Computed values

At the revPBE level, As$_2$FeGaO$_6$ (space group R3, no. 146) (using the Sb$_2$FeGaO$_6$ cell parameters) shows a largest spin moment on one atom of 3.941 μB. At the vdW-DF-cx level, the cesium molybdenum fluoride Cs$_3$MoF$_6$ (space group Fm-3m, no. 225) (P = 15 GPa) shows a largest spin moment on one atom of 2.399 μB. According to PBE+U, MnFe$_2$B$_2$O$_6$ (space group Pnnm, no. 58) has a largest spin moment on one atom of 4.620 μB. According to r2SCAN, the vanadium fluoride VF$_2$ (space group P4$_2$/mnm, no. 136) has a largest spin moment on one atom of 2.626 μB. According to PBE+U, the vanadium aluminum oxide VAlO$_3$ (space group R3c, no. 161) (ferromagnetic) has a largest spin moment on one atom of 1.916 μB. According to r2SCAN, LiYCrO4 (space group P21/c) has a largest spin moment on one atom of 1.860 μB. According to PBEsol, CaMnSSe (space group Cm) (-1.6% uniaxial strain along [100]) has a largest spin moment on one atom of 4.139 μB, an energy relative to the unstrained cell of 1.455 meV/atom and a uniaxial stress, positive in tension of -1.343 GPa. At the PBEsol level, Sr2TiCrO6 (space group P4/mmm) (remark: doubtful) shows a largest spin moment on one atom of 1.790 μB. At the rev-vdW-DF2 level, the manganese bromide MnBr$_2$ (space group P-3m1, no. 164) (remark: not the ground state) shows a largest spin moment on one atom of 4.404 μB. Experiment gives it an ordered moment of 5 μB (trigonal, for Mn, 1.35 K). At the HSE06 level, the iron bismuth tin oxide FeBi$_2$SnO$_6$ (space group Cm, no. 8) (remark: not the ground state) shows a largest spin moment on one atom of 3.349 μB. At the PBEsol level, the lithium cobalt vanadium oxide Li$_3$Co$_2$VO$_6$ (space group C2/m, no. 12) shows a largest spin moment on one atom of 1.497 μB. According to PBE+U, the indium iron titanium oxide InFeTiO$_4$ (space group Imma, no. 74) has a largest spin moment on one atom of 3.740 μB. At the r2SCAN level, the gadolinium yttrium nitride GdYN$_2$ (space group P-6m2, no. 187) shows a largest spin moment on one atom of 6.767 μB. According to PBE+U, the lanthanum cobalt oxide La$_4$CoO$_7$ (space group C2/m, no. 12) has a largest spin moment on one atom of 2.560 μB. According to HSE06, the cesium cobalt selenide Cs$_2$CoSe$_2$ (space group Ibam, no. 72) (biaxially strained by +1.6% in the (100) plane) (remark: not the ground state) has a largest spin moment on one atom of 2.418 μB. According to revPBE, intermetallic TiWNi$_2$ (space group P4/mmm, no. 123) (remark: doubtful) has a largest spin moment on one atom of 0.000 μB. At the r2SCAN level, the rubidium potassium iron oxide Rb$_2$KFe$_3$O$_6$ (space group P-1, no. 2) shows a largest spin moment on one atom of 3.990 μB. At the r2SCAN level, CdCl2-type NiCl2 (space group R-3m) (-2% biaxial strain in the (0001) plane) shows a largest spin moment on one atom of 1.590 μB. Measurements on unstrained NiCl2 (CdCl2 type, R-3m) find an ordered moment of 2.11 μB (for Ni). At the PBEsol+U level, NaAgCuF4 (space group Pc) (+6.75% shear strain between [010] and [001]) shows a largest spin moment on one atom of 0.748 μB. According to PBE, the lithium manganese cobalt oxide Li$_4$MnCo$_3$O$_8$ (space group P2/m, no. 10) has a largest spin moment on one atom of 2.515 μB. At the r2SCAN level, MnSeO$_4$ (space group Pnma, no. 62) shows a largest spin moment on one atom of 4.560 μB. Experimentally, MnSeO4 (Pnma) has an ordered moment of 4.95 μB (β, ZnSO4 type, for Mn, 5 K, neutron diffraction). According to PBE, a 2D sheet of manganese fluoride MnF$_2$ has a largest spin moment on one atom of 4.578 μB. At the r2SCAN level, the bismuth iron aluminum oxide Bi$_2$FeAlO$_6$ (space group R-3, no. 148) (biaxially strained by +1% in the (0001) plane) shows a largest spin moment on one atom of 4.114 μB. At the mBJ level, Li$_2$Cr$_3$TeO$_8$ (space group R-3m, no. 166) (biaxially strained by +2.25% in the (10-10) plane) shows a largest spin moment on one atom of 2.695 μB.